DFT results

A Ta_{Nb} center in zirconium niobium molybdenum nitride Zr₂NbMoN₄ [Pmm2] (substitution level 1/4) was studied in DFT-LDA, where its density of states N(E) averaged over approximately E_F ± 0.4 eV equals 0.384 states/eV per atom.
An Al_{Si} center in cobalt nickel silicide Co₃NiSi₈ [Pm3̄m] (substitution level 1/16) was studied in DFT (PBE), where its density of states N(E) averaged over approximately E_F ± 0.4 eV equals 0.308 states/eV per atom.
SnSi₇C₆Ge₂ [Pm] was studied in DFT (r2SCAN), where its density of states N(E) averaged over approximately E_F ± 0.4 eV equals 0.113 states/eV per atom.
Within PW91, ZrTiSi2Ge2 [P2] is found to have a density of states N(E) averaged over approximately E_F ± 0.4 eV of 0.349 states/eV per atom.
TaMoN2 [P-6m2] was studied in revPBE, where its density of states N(E) averaged over approximately E_F ± 0.4 eV equals 0.429 states/eV per atom.
A Nb_{Zr} center in hafnium zirconium aluminum carbide HfZr₂AlC₄ [Pmmm] (with 12.5% niobium) was studied in LAK, where its density of states N(E) averaged over approximately E_F ± 0.4 eV equals 0.311 states/eV per atom.
A P_{Sn} center (next to 4 Sn) in ordered Si₀.₅Sn₀.₅ [P3m1] (substitution level 1/12) was studied in DFT (PBEsol), where its density of states N(E) averaged over approximately E_F ± 0.4 eV equals 0.205 states/eV per atom.
Within SCAN, Al3NPSb [Cm] is found to have a density of states N(E) averaged over approximately E_F ± 0.4 eV of 0.130 states/eV per atom.
An Al_{Sn} center (12-fold site) in Remeika phase La₃Co₄Sn₁₃ (substitution level 1/26) was studied in DFT (r2SCAN), where its density of states N(E) averaged over approximately E_F ± 0.4 eV equals 0.378 states/eV per atom.
A neutral V vacancy in C15 TaV2 [Fd-3m] (24-atom cell) was studied in DFT-LDA, where its density of states N(E) averaged over approximately E_F ± 0.4 eV equals 1.062 states/eV per atom.
the hafnium molybdenum carbide HfMoC [P3m1] was studied in RPBE, where its density of states N(E) averaged over approximately E_F ± 0.4 eV equals 0.610 states/eV per atom.
the barium strontium zinc germanide BaSrZn₂Ge₂ [P6̄m2] was studied in WC, where its density of states N(E) averaged over approximately E_F ± 0.4 eV equals 0.397 states/eV per atom.